Calculated properties

[r²SCAN+rVV10] SiSeS in P21/c, at 600 K: a-axis lattice thermal conductivity = 0.62 W/m·K, lattice contribution to the b-axis thermal conductivity = 1.4 W/m·K, κ_L along c = 2.8 W/m·K
[r²SCAN+U] melilite-type Ba₂FeGe₂O₇: Δa/a (%) per 1% ΔV/V = 0.29, per cent change in c-axis length for a unit-cell volume change of 1 per cent = 0.42
[r²SCAN+U] trirutile O₆Ta₂V, Ta 4f7/2 core electrons: binding energy E_B (E_VBM = 0) = 25.92 eV
[r2SCAN] rhombohedral La₂O₆RuZn in R3̄, No. 148: vibrational Helmholtz free energy at 50 K = 53 meV per atom, vibrational Helmholtz free energy at 100 K = 51 meV per atom, vibrational Helmholtz free energy at 200 K = 39 meV per atom, vibrational Helmholtz free energy at 298 K = 18 meV per atom, vibrational Helmholtz free energy at 600 K = -85 meV per atom, vibrational Helmholtz free energy at 1000 K = -278 meV per atom
[r²SCAN+U] rhombohedral CrF₆V in R3̄, No. 148, at 600 kelvin: third-order anharmonic force in classically sampled thermal configurations as a percent of the harmonic force = 25, four-phonon scattering as a percentage of all scattering of heat-carrying phonons = 14, Wigner coherence term as a percentage of total κ_L = 11
[r2SCAN] Cd4TeSe3 in P-43m: Frohlich parameter (hole) = 0.90, electron Fröhlich coupling constant = 0.35
[r2SCAN] monoclinic O₄TeZn in P2/c, No. 13, at 300 kelvin: phonon frequency below which 50% of the heat is carried = 71 cm^-1, phonon frequency below which 90% of the heat is carried = 291 cm^-1
[r2SCAN] ScNbPt2Sn2 in Pmn21 (remark: without LO-TO splitting): highest optical phonon frequency at Γ = 262 cm^-1